Computed values

Within r2SCAN meta-GGA, Al2GeSe in I-42d (remark: signs depend on the cell's orientation) is found to have a Pockels coefficient r63 of 2.35 pm/V and a Pockels coefficient r41 of 2.02 pm/V.